First-principles data

interstitial H near the interface of amorphous Al2O3 on β-Ga2O3(-201) (0.2 Å into the β-Ga2O3 from interface 1, bonded to 1 O at charge +1, bonded to 3 Al at charge -1) was studied in HISS (remark: one site in one model; one charge is only metastable; its depth differs with its charge; the same calculation in HSE06 missed its lab check), where its charge transition level (CTL) +1/0 with the β-Ga2O3 VBM set to zero equals 7.00 eV.